Simulation summary

La2Mn3ZnGe4 in P-4m2 by r2SCAN → maximum atomic magnetic moment μ_max 3.72 μ_B, saturation magnetisation μ_0M_s 0.00 T, unsigned degree of spin polarisation at E_F 0.00 %, energy by which FM order is favored over the best competing order -71 meV per magnetic atom